DFT-PBEsol gives Mn5Te6 (space group R-3) (remark: doubtful) a N(E) within ~0.4 eV of E_F of 0.896 states/eV per atom.